First-principles data

| compound | symmetry | case | theory | remark | result |
|---|---|---|---|---|---|
| β-Si3N4(0001) with 6.0 F and 6.0 NH per nm² | - | recoil ejection of NH from the surface, kick 50° from the outward normal at a random open azimuth to the group NH as a whole, which has 2 N-Si bonds to the surface and whose N lies 1.32 Å below the highest atom, 1.50 nm² cell at 0 K, one trajectory after a recoil of 11.63 eV | r²SCAN molecular dynamics | - | kinetic energy of the NH along the normal (at 106.51 fs) 1.25 eV |
| (100) face of cubic TaN carrying 10.4 adsorbed fluorine atoms per nm², with no adsorbates beforehand | - | A = 0.77 nm² per surface cell | r²SCAN+rVV10 | from a provisional projection; r2SCAN+rVV10's magnetism here may be an artefact; the slab may be too thin; the starting surface has a lower form | mean F-Ta ICOHP (added F bonded to 1 Ta) -7.50 eV; mean F-Ta bond order ICOBI (added F bonded to 1 Ta) 0.88 |
| the gas-phase dissociative ionization e⁻ + W(NtBu)2(NMe2)2 → W(NtBu)2(NMe2)⁺ + NMe2 + 2 e⁻ | - | - | ωB97M-V//ωB97X-D3(BJ) | not checked against measurements | thermochemical threshold energy at 0 K 10.26 eV |
| WC | P-6m2 | randomly placed N atoms on C sites, 2.9 per 100 lattice sites, or 6% of the C sites | GGA-PBEsol | - | root-mean-square displacement of the atoms from their lattice sites 0.00 Å; largest principal strain against the perfect crystal at equal volume (in any cell, uncertain by up to 2 points) 0.1 % |
| amorphous SiO2 with 4.1 OH per nm² | - | reaction O-H* + MoCl5 → O-MoCl4* + HCl at a full inhibitor layer of tris(dimethylamino)(methyl)silane (bound by SiMe(NMe2)3 + H* → SiC5H15N2* + C2H7N; 1.4 per nm²), 1.45 nm² cell, gas at 10 Pa | transition-state theory on rev-vdW-DF2//r²SCAN+rVV10 | not checked against measurements; from a constrained structure, not a true saddle; one patch of a glass that a learned potential made; the adsorbed precursor is ionized, so this holds only at about one per cell; the slab has a lower form; with estimated vibrations | log10 of the net rate per site in s⁻¹, ignoring competing reactions (250 °C) -0.9; log10 of the net rate per site in s⁻¹, ignoring competing reactions (400 °C) -0.8; log10 of the net rate per site in s⁻¹, ignoring competing reactions (550 °C) -0.7 |
| Σ5 (210)[001] symmetric tilt grain boundary in diamond-cubic C | - | - | r²SCAN | not checked against measurements | grain boundary energy 2.876 J/m²; excess volume per area 0.06 Å |
| AlN(0001), with NH2 on three in four of the top Al atoms and NH3 on the rest | - | bis(acetylacetonato)dioxomolybdenum adsorbed, 1.00 nm² cell, gas at 10 Pa | transition-state theory on optB88-vdW//r²SCAN+rVV10 | not checked against measurements; crowded by its periodic images; the polar slab has an unscreened field | log10 of the equilibrium fractional coverage by the intact molecule, ignoring reactions (250 °C) -4.2 |
| OH adsorbed on bare Cu(111) | - | coverage 1.14 per nm², intact | r²SCAN+rVV10 | - | deformation energy of the surface 0.14 eV; deformation energy of the adsorbate 0.01 eV; interaction energy of the deformed adsorbate and surface -3.36 eV; nonlocal dispersion term of the adsorption energy -0.13 eV; zero-point energy change on adsorption 0.12 eV; highest harmonic wavenumber of the adsorbate 3796 cm-1 |
| HBr adsorbed on hydroxylated wurtzite ZnO(0001) with 5.6 bridging OH per nm² | - | non-dissociative adsorption, θ = 0.92 nm⁻² | r²SCAN+rVV10 | the slab has an unscreened polarization field; at best metastable, as a reacted form is lower in r2SCAN+rVV10; a bond of the surface opens | shortest nonbonded distance from adsorbate Br to surface Zn 3.38 Å; largest change in Br-H bond length on adsorption 0.014 Å |
| aqueous Si(OH)F₂-H + HF₂⁻ reaction (Si-H bond broken) | - | associative pathway, 3 additional explicit waters, etchant concentration 1 mol/L | ωB97M-V/SMD//B3LYP-D4 | this method missed its lab check | gas-phase electronic part of the Gibbs energy barrier at 25 °C 81.7 kJ/mol; continuum solvation part of the Gibbs energy barrier at 25 °C -16.7 kJ/mol; zero-point part of the Gibbs energy barrier at 25 °C -11.0 kJ/mol; thermal enthalpy part of the Gibbs energy barrier at 25 °C -3.6 kJ/mol; entropic (-TΔS) part of the Gibbs energy barrier at 25 °C 7.4 kJ/mol |
| silicon-I | - | carbon–zinc defect pair (CSi–ZnSi), total spin moment of 1 μB in the -1 charge state and 0 μB in the -2 charge state | DD-r²SCAN | the carrier changes its orbital on the way; from an extrapolated curve; such barriers missed their lab check, and real ones can be far lower | classical capture barrier from the configuration-coordinate curves (hole capture at charge -2) 0.70 eV |
| fcc rhodium | - | migration of the Ti_{Rh}–V_{Rh} pair, path: the lowest for long-range travel | GGA-PBEsol | a rival form or path lies close; this method missed its lab check | migration barrier at a hydrostatic volume change of -1.5% 2.015 eV; migration barrier at a hydrostatic volume change of +1.5% 1.881 eV; migration barrier at -2% biaxial strain in the (111) plane in the most favourable orientation 1.996 eV; migration barrier at +2% biaxial strain in the (111) plane in the most favourable orientation 1.742 eV; migration barrier at -1% strain under uniaxial stress along [100] in the most favourable orientation 1.916 eV; migration barrier at +1% strain under uniaxial stress along [100] in the most favourable orientation 1.842 eV |